Q: What does PET-OMat-S (machine-learned potential) give for CaZn3Pd2 (Cmmm)?
A: The formation energy from the elements is -0.56 eV/atom.

Q: What does LDA give for InGaAsBi (#160) (remark: doubtful: it includes the strain energy of another functional's geometry)?
A: The formation energy from the elements is -0.07 eV/atom.

Task: estimate the r²SCAN+rVV10 result for GeSb2Se2Te2 (R3m) (remark: doubtful: it includes the strain energy of another functional's geometry).
Answer: formation energy from the elements 0.00 eV/atom

Q: What does PBE+D3 give for a sheet of BiSbSeTe2 (P21/m) (1 layer) (remark: doubtful: it includes the strain energy of another functional's geometry)?
A: The formation energy from the elements is -0.18 eV/atom.

Q: What does PET-OMat-S (machine-learned potential) give for Co3Ge2Se2 (R-3m)?
A: The formation energy from the elements is -0.10 eV/atom.

Task: estimate the r2SCAN result for Sn2Si4C5Ge (Cm).
Answer: formation energy from the elements 0.36 eV/atom

Q: What does PET-OMat-S (machine-learned potential) give for Ge2BiSb3Te4Se4 (Cm)?
A: The formation energy from the elements is -0.10 eV/atom.

Q: What does MACE-MPA-0 (machine-learned potential) give for L12 Au₃Ag?
A: The formation energy from the elements is -0.04 eV/atom.